Simulation summary

We ran DFT-PBEsol on TaNb2C3 (Amm2) and found that its average DOS within approximately ±0.2 eV of the Fermi level is 0.826 states/eV per atom.

We ran DFT-r2SCAN on tetragonal copper cadmium germanium selenide (+0.75% biaxial strain in the (110) plane) and found that its strain energy is 0.806 meV atom⁻¹ and its ⟨σ∥⟩ (tension positive) is 0.814 GPa.

When rock-salt cadmium monosulfide (Fm-3m) (started as Pmmn) is calculated with DFT (LDA) (remark: doubtful: it includes the strain energy of another functional's geometry), the energy relative to zinc blende is 55.02 meV atom⁻¹.

We ran RPBE on a sheet of TaMoS4 and found that its computed bandgap energy is 0.00 eV.

When InAl2PAs2 (I-4m2) is calculated with DFT-PBEsol (remark: without LO-TO splitting), the ω_max(Γ) is 397 cm-1.

We ran DFT-PBE on In3PAs2 (Imm2) and found that its average volume per atom is 28.3 Å^3/atom.

When MgZn5O6 (Cm) is calculated with DFT-PBE, the electron effective mass m* is 0.18 mₑ.

When In2AlP2Bi (P3m1) is calculated with DFT-PBEsol, the computed bandgap energy is 0.00 eV.

When PdNiSi2 (Pmc2_1) (+2% uniaxial strain along [001]) is calculated with MACE-MPA-0 (machine-learned potential), the strain energy is 2.494 meV atom⁻¹ and the stress along the uniaxial loading direction (positive for tension) is 2.943 GPa.

When Mo2N (R-3m) (-2.25% biaxial strain in the (0001) plane, other dimensions held) is calculated with PET-OMat-S (machine-learned potential), the strain energy is 24.73 meV atom⁻¹ and the ⟨σ∥⟩ (tension positive) is -15.31 GPa.

When Cd2SeS (Pmn2_1) is calculated with DFT-PBEsol, the electron effective mass m* is 0.07 mₑ.

When GeSi2N4 (P2_1/m) (-0.5% uniaxial strain along [001]) is calculated with GFN1-xTB (tight binding), the electron effective mass m* is 1.08 mₑ.